First-principles data

| compound | case | functional | remark | segregation energy from its most stable form, which pushes one Co off its site into an interstice, in bulk CoSi2 (negative if bound) (most stable site) [eV] |
|---|---|---|---|---|
| CoSi$_{2}$(111)/3C-SiC(111) coincidence interface (Si/Si termination) containing interstitial B | 1 solute per 1.10 nm², 9:13 surface unit cell match, twist angle 13.9°, SiC strain 1.5% and 1.5% | DFT (PBEsol) | not checked against measurements; an idealized interface, with no sites tried inside the SiC; it's nearly two separate defects in one place | -1.15 |